First-principles data

Q: What does vdW-DF-cx give for AuInB2C2 in P-3m1 (remark: doubtful: it includes the strain energy of another functional's geometry)?
A: The formation energy is 0.50 eV/atom.

Q: What does DFT-LDA give for WMoTe2Se2 in P3m1 (2 + 2 superlattice)?
A: The formation energy is -0.40 eV/atom.

Q: What does DFT-LDA give for MoNbSe4 in P-6m2 (remark: doubtful: it includes the strain energy of another functional's geometry)?
A: The formation energy is -0.80 eV/atom.

Q: What does PET-MAD-S 1.6 (machine-learned potential) give for PdCuSnBi in P3m1?
A: The formation energy is -0.17 eV/atom.

Q: What does r2SCAN meta-GGA give for TiZrSi2 in Pmn21 (remark: doubtful: it includes the strain energy of another functional's geometry)?
A: The formation energy is -0.87 eV/atom.

Q: What does revTPSS give for NiPtCoFe in Pmmm (remark: doubtful: it includes the strain energy of another functional's geometry)?
A: The formation energy is -0.15 eV/atom.

Task: estimate the PET-OMAD-S (machine-learned potential) result for AlGaSbAs in Pm (3 + 3 superlattice).
Answer: formation energy -0.22 eV/atom

Task: estimate the LAK result for a 2D slab of GaSe (gallium selenide) (remark: doubtful: it includes the strain energy of another functional's geometry).
Answer: formation energy -0.68 eV/atom

Task: estimate the WC result for Ca2N (dicalcium nitride) in R-3m (remark: doubtful: it includes the strain energy of another functional's geometry).
Answer: formation energy -0.87 eV/atom

Task: estimate the GGA-PBEsol result for HfZrGeSiO8 in I-4 (1 + 1 superlattice) (remark: doubtful: it includes the strain energy of another functional's geometry).
Answer: formation energy -2.96 eV/atom

Task: estimate the PET-MAD-S 1.6 (machine-learned potential) result for a 2D slab of WS2 (tungsten disulfide) (remark: doubtful: it includes the strain energy of another functional's geometry).
Answer: formation energy -0.93 eV/atom

Task: estimate the PBE+D3(BJ) result for a sheet of Bi2Se2Te.
Answer: formation energy -0.23 eV/atom